{"formula": "orthorhombic BeSiO3", "sg": "Ibam, orthorhombic", "case": "temperature: 300", "xc": "DFT-HSE06", "lattice thermal conductivity in its best direction at 300 K by the Boltzmann equation in HSE06 [W/(m K)]": 37.13, "mean lattice thermal conductivity with one isotope of each element at 300 K by the Boltzmann equation in HSE06 [W/(m K)]": 30.71, "share of the heat-carrying phonons' scattering that is by four-phonon collisions at 300 K by the Boltzmann equation in HSE06 [%]": 9.7, "free path beyond which half of the heat is carried at 300 K by the Boltzmann equation in HSE06 [nm]": 101.3, "lattice thermal conductivity along a at 300 K by the Boltzmann equation in HSE06 [W/(m K)]": 37.13, "lattice thermal conductivity along b at 300 K by the Boltzmann equation in HSE06 [W/(m K)]": 26.03}
{"formula": "tetragonal Li2O", "sg": "I41/amd, tetragonal", "case": "temperature: 300, grain: 20", "xc": "DFT-HSE06", "lattice thermal conductivity in its best direction at 300 K by the Boltzmann equation in HSE06 [W/(m K)]": 22.75, "mean lattice thermal conductivity with one isotope of each element at 300 K by the Boltzmann equation in HSE06 [W/(m K)]": 20.10, "share of the heat-carrying phonons' scattering that is by four-phonon collisions at 300 K by the Boltzmann equation in HSE06 [%]": 8.5, "free path beyond which half of the heat is carried at 300 K by the Boltzmann equation in HSE06 [nm]": 20.1, "lattice thermal conductivity along a at 300 K by the Boltzmann equation in HSE06 [W/(m K)]": 22.75, "lattice thermal conductivity along b at 300 K by the Boltzmann equation in HSE06 [W/(m K)]": 22.75}
{"formula": "triclinic K2Cu3(SeO3)4", "sg": "P-1, triclinic", "case": "temperature: 300", "xc": "DFT-HSE06", "remark": "without scattering by spins", "lattice thermal conductivity in its best direction at 300 K by the Boltzmann equation in HSE06 [W/(m K)]": 1.08, "mean lattice thermal conductivity with one isotope of each element at 300 K by the Boltzmann equation in HSE06 [W/(m K)]": 0.74, "lattice thermal conductivity along a at 300 K by the Boltzmann equation in HSE06 [W/(m K)]": 0.76, "lattice thermal conductivity along b at 300 K by the Boltzmann equation in HSE06 [W/(m K)]": 0.83, "lattice thermal conductivity along c at 300 K by the Boltzmann equation in HSE06 [W/(m K)]": 0.43}
{"formula": "calcite-type FeBO3", "sg": "R-3c", "case": "temperature: 300", "xc": "DFT-HSE06", "remark": "without scattering by spins", "lattice thermal conductivity in its best direction at 300 K by the Boltzmann equation in HSE06 [W/(m K)]": 14.95, "mean lattice thermal conductivity with one isotope of each element at 300 K by the Boltzmann equation in HSE06 [W/(m K)]": 14.82, "lattice thermal conductivity along a at 300 K by the Boltzmann equation in HSE06 [W/(m K)]": 14.95, "lattice thermal conductivity along b at 300 K by the Boltzmann equation in HSE06 [W/(m K)]": 14.95, "lattice thermal conductivity along c at 300 K by the Boltzmann equation in HSE06 [W/(m K)]": 13.90}
{"formula": "wurtzite Ge0.5Si0.5", "sg": "P63mc, hexagonal", "case": "temperature: 300", "xc": "DFT-HSE06", "lattice thermal conductivity in its best direction at 300 K by the Boltzmann equation in HSE06 [W/(m K)]": 118.60, "mean lattice thermal conductivity with one isotope of each element at 300 K by the Boltzmann equation in HSE06 [W/(m K)]": 158.53, "share of the heat-carrying phonons' scattering that is by four-phonon collisions at 300 K by the Boltzmann equation in HSE06 [%]": 11.9, "free path beyond which half of the heat is carried at 300 K by the Boltzmann equation in HSE06 [nm]": 761.6, "lattice thermal conductivity along a at 300 K by the Boltzmann equation in HSE06 [W/(m K)]": 118.60, "lattice thermal conductivity along b at 300 K by the Boltzmann equation in HSE06 [W/(m K)]": 118.60}
{"formula": "tetragonal InSnTaO6", "sg": "P42nm, tetragonal", "case": "temperature: 300", "xc": "DFT-HSE06", "lattice thermal conductivity in its best direction at 300 K by the Boltzmann equation in HSE06 [W/(m K)]": 16.88, "mean lattice thermal conductivity with one isotope of each element at 300 K by the Boltzmann equation in HSE06 [W/(m K)]": 16.53, "share of the heat-carrying phonons' scattering that is by four-phonon collisions at 300 K by the Boltzmann equation in HSE06 [%]": 4.0, "free path beyond which half of the heat is carried at 300 K by the Boltzmann equation in HSE06 [nm]": 62.5, "lattice thermal conductivity along a at 300 K by the Boltzmann equation in HSE06 [W/(m K)]": 16.10, "lattice thermal conductivity along b at 300 K by the Boltzmann equation in HSE06 [W/(m K)]": 16.10}
{"formula": "Cs2RbCa2Mo2O8(AsO4)", "sg": "C2/c", "case": "temperature: 300", "xc": "DFT-HSE06", "lattice thermal conductivity in its best direction at 300 K by the Boltzmann equation in HSE06 [W/(m K)]": 0.88, "mean lattice thermal conductivity with one isotope of each element at 300 K by the Boltzmann equation in HSE06 [W/(m K)]": 0.72, "share of the heat-carrying phonons' scattering that is by four-phonon collisions at 300 K by the Boltzmann equation in HSE06 [%]": 26.3, "free path beyond which half of the heat is carried at 300 K by the Boltzmann equation in HSE06 [nm]": 3.1, "lattice thermal conductivity along a at 300 K by the Boltzmann equation in HSE06 [W/(m K)]": 0.77, "lattice thermal conductivity along b at 300 K by the Boltzmann equation in HSE06 [W/(m K)]": 0.58}
{"formula": "corundum-type Mg4Ta2O9", "case": "temperature: 300", "xc": "DFT-HSE06", "lattice thermal conductivity in its best direction at 300 K by the Boltzmann equation in HSE06 [W/(m K)]": 8.01, "mean lattice thermal conductivity with one isotope of each element at 300 K by the Boltzmann equation in HSE06 [W/(m K)]": 7.33, "share of the heat-carrying phonons' scattering that is by four-phonon collisions at 300 K by the Boltzmann equation in HSE06 [%]": 4.4, "free path beyond which half of the heat is carried at 300 K by the Boltzmann equation in HSE06 [nm]": 58.5, "lattice thermal conductivity along a at 300 K by the Boltzmann equation in HSE06 [W/(m K)]": 6.92, "lattice thermal conductivity along b at 300 K by the Boltzmann equation in HSE06 [W/(m K)]": 6.92}